| Formula | Case | Method | Remark | Shortest N-Ir bond length between adsorbate and surface [angstrom] |
|---|---|---|---|---|
| HNMe2 adsorbed on bare IrO2(110) | coverage 0.83 per nm², intact | rev-vdW-DF2 | the thin slab distorts | 2.12 |